compound & system & theory & remark & energy of adsorption before reaction, with negative values for bound states [eV] & overall reaction energy, from separated reactants to separated products [eV] & E(adsorbed products) − E(separated reactants), before desorption [eV] & desorption energy of the gaseous product [eV] \\
\hline
biaxially strained H-covered Si(001)-(2×1), ε = −3.0% & reaction GeH4(g) + H* → GeH3* + H2(g) (exchange with a surface group; the two bonds swap partners) at a surface Si atom, lateral cell area of 2.22 nm² & ωB97M-V//r2SCAN+rVV10 with a CCSD(T) cluster correction & not checked against measurements & -0.23 & -0.29 & -0.35 & 0.06 \\